Computed values

Task: estimate the DFT (PBEsol) result for ordered YSc2.5In0.5N4 (C222).
Answer: effective mass of electrons 0.23 mₑ